Computed values

Task: estimate the hybrid DFT (HSE06) result for Sc incorporated on the Zr sublattice neighboring Ga incorporated on the Zr sublattice in monoclinic zirconia (P21/c) (charge -1, spin 1/2, about C1 symmetry, nucleus: Zr with 7 O at 2.05 to 2.28 Å, 2.28 Å from the atom with the most spin) (remark: this charge is never the stable one; the isotropic part is numerically unsure by about 3 MHz; the isotropic part lacks core polarization).
Answer: isotropic ⁹¹Zr HFCC 9.93 MHz

Task: estimate the DD-PBE0 on HSE06 geometries result for Ti incorporated on the Hf sublattice neighboring Al incorporated on the Hf sublattice in HZO (Pc) (polar orthorhombic phase, Hf and Zr in alternate (001) planes, charge 0, spin 1/2, about C1 symmetry, nucleus: Zr with 7 O at 2.05 to 2.34 Å, 3.57 Å from the atom with the most spin) (remark: a lower, rearranged state exists; the isotropic part is numerically unsure by about 3 MHz; the isotropic part lacks core polarization).
Answer: isotropic ⁹¹Zr HFCC 2.36 MHz